Computed values

Within r²SCAN, an O atom (bonded to 2 In and 1 Ga; 3.73 Å from the defect) at interstitial H (charge +1; as a hydroxyl; nearest metals In at 2.6 Å, In at 2.7 Å, Zn at 2.8 Å, Zn at 3.0 Å and In at 3.1 Å) in amorphous InGaZnO4 of low density (5.53 g/cm³) (remark: not checked against measurements; a learned potential made the glass; without the cell's charged background, about 0.2 eV higher per unit of positive charge; with the core hole its sign may differ) is found to have an initial-state O 1s binding-energy shift (relative to its element's mean in the defect-free film) of -0.36 eV and an initial-state O 1s binding-energy shift (relative to the same atom without the defect) of -0.25 eV.
An O atom (bonded to 2 In and 2 Zn; to 2 In and 1 Zn without the defect; 3.29 Å from the defect) at an O vacancy holding one H (charge -1; as H on metal; the missing O was bonded to 3 In; nearest metals In at 1.9 Å, In at 2.2 Å, In at 2.4 Å, In at 2.5 Å and Ga at 3.6 Å) in amorphous InGaZnO_x (In/Ga/Zn molar ratio 5/1/6) was studied in r²SCAN (remark: not checked against measurements; a learned potential made the glass; it may ionize in a larger cell; metals trap two of the electrons, and in HSE06 such forms are almost never as stable as charge +1; includes a lasting rearrangement of the glass; without the cell's charged background, about 0.2 eV higher per unit of positive charge; with the core hole its sign may differ), where its initial-state O 1s binding-energy shift (relative to its element's mean in the defect-free film) equals -0.31 eV and its initial-state O 1s binding-energy shift (relative to the same atom without the defect) equals 0.02 eV.
An O atom (bonded to 1 In and 2 Ga; 3.83 Å from the defect) at an O vacancy holding one H (charge +1; as H on metal; the missing O was bonded to 2 Ga and 1 Zn; nearest metals Ga at 1.9 Å, Zn at 1.9 Å, Ga at 2.4 Å, Ga at 2.4 Å and Ga at 3.4 Å) in amorphous InGaZnO_x (In/Ga/Zn molar ratio 2/1/1) was studied in r²SCAN (remark: not checked against measurements; a learned potential made the glass; without the cell's charged background, about 0.2 eV higher per unit of positive charge; with the core hole its sign may differ), where its initial-state O 1s binding-energy shift (relative to its element's mean in the defect-free film) equals -0.41 eV and its initial-state O 1s binding-energy shift (relative to the same atom without the defect) equals 0.04 eV.
Within r²SCAN, an O atom (bonded to 3 Ga; 3.17 Å from the defect) at interstitial H (charge +1; as a hydroxyl; nearest metals In at 2.4 Å, Ga at 2.5 Å, Ga at 2.6 Å, Ga at 2.8 Å and Ga at 3.0 Å) in amorphous InGaZnO_x (In/Ga/Zn molar ratio 1/4/1) (remark: not checked against measurements; a learned potential made the glass; without the cell's charged background, about 0.2 eV higher per unit of positive charge; with the core hole its sign may differ) is found to have an initial-state O 1s binding-energy shift (relative to its element's mean in the defect-free film) of 0.44 eV and an initial-state O 1s binding-energy shift (relative to the same atom without the defect) of 0.02 eV.
Within r²SCAN, an O atom (bonded to 3 Ga; 3.18 Å from the defect) at an O vacancy holding one H (charge +1; as H on metal; the missing O was bonded to 2 Ga and 1 Zn; nearest metals Zn at 1.9 Å, Ga at 2.1 Å, Ga at 2.2 Å, Ga at 3.2 Å and Zn at 3.2 Å) in amorphous GaZnO_x (Ga/Zn = 1/1) (remark: not checked against measurements; a learned potential made the glass; without the cell's charged background, about 0.2 eV higher per unit of positive charge; with the core hole its sign may differ) is found to have an initial-state O 1s binding-energy shift (relative to its element's mean in the defect-free film) of 0.09 eV and an initial-state O 1s binding-energy shift (relative to the same atom without the defect) of -0.16 eV.
An O atom (bonded to 2 In and 2 Zn; 2.64 Å from the defect) at an O vacancy holding one H (charge +1; as H on metal; the missing O was bonded to 2 In and 1 Zn; nearest metals In at 2.0 Å, Zn at 2.1 Å, In at 2.1 Å, Ga at 3.5 Å and In at 3.5 Å) in amorphous InGaZnO_x (In/Ga/Zn molar ratio 4/2/3) was studied in r²SCAN (remark: not checked against measurements; a learned potential made the glass; without the cell's charged background, about 0.2 eV higher per unit of positive charge; with the core hole its sign may differ), where its initial-state O 1s binding-energy shift (relative to its element's mean in the defect-free film) equals 0.51 eV and its initial-state O 1s binding-energy shift (relative to the same atom without the defect) equals 0.35 eV.
Within r²SCAN, an O atom (bonded to 1 In, 2 Ga and 1 Zn; 3.48 Å from the defect) at interstitial H (charge -1; as H on metal; nearest metals In at 1.8 Å, Ga at 1.9 Å, Zn at 3.3 Å, In at 3.4 Å and In at 3.4 Å) in amorphous In-Ga-Zn oxide (In:Ga:Zn = 2:2:1) (remark: not checked against measurements; a learned potential made the glass; usually not the lowest form at this charge; includes a lasting rearrangement of the glass; without the cell's charged background, about 0.2 eV higher per unit of positive charge; with the core hole its sign may differ) is found to have an initial-state O 1s binding-energy shift (relative to its element's mean in the defect-free film) of -0.16 eV and an initial-state O 1s binding-energy shift (relative to the same atom without the defect) of -0.38 eV.
An O atom (bonded to 1 In, 1 Ga and 2 Zn; 3.87 Å from the defect) at an O vacancy (charge 0; the missing O was bonded to 1 In, 1 Ga and 2 Zn; nearest metals Zn at 1.8 Å, Ga at 2.1 Å, In at 2.5 Å, Zn at 2.6 Å and Zn at 2.9 Å) in amorphous InGaZnO_x (In/Ga/Zn molar ratio 1/1/2) was studied in r²SCAN (remark: not checked against measurements; a learned potential made the glass; with the core hole its sign may differ), where its initial-state O 1s binding-energy shift (relative to its element's mean in the defect-free film) equals -0.47 eV and its initial-state O 1s binding-energy shift (relative to the same atom without the defect) equals 0.06 eV.